{"formula": "Ti-doped β-Ga2O3 (C2/m, 8.33% of Ga sites substituted, 3.2×10²¹ cm⁻³)", "case": "neutral dopant in a periodic supercell, site coordinated by 6 O, undoped r2SCAN lattice parameters, without SOC", "xc": "r2SCAN meta-GGA", "remark": "not checked against measurements; dopant states pin the Fermi level, so the carrier count is an estimate", "Fermi level relative to the conduction band minimum in the rigid-band model of the undoped host with the same number of electrons [eV]": 0.275, "N(E_F) of the undoped host with rigid bands filled to the same electron concentration [per eV per cm³]": 5.6e+20}
{"formula": "As-doped Si3Ge (P-4m2, 6.25% of Ge sites substituted, 7.5×10²⁰ cm⁻³)", "case": "ordered alloy, periodically repeated neutral dopants, lattice constants fixed at the undoped r2SCAN values, no SOC", "xc": "r2SCAN meta-GGA", "remark": "not checked against measurements; the sampled k-points may miss some valleys", "Fermi level position above the CBM (pristine host, same electron density, compensating jellium) [eV]": 0.397}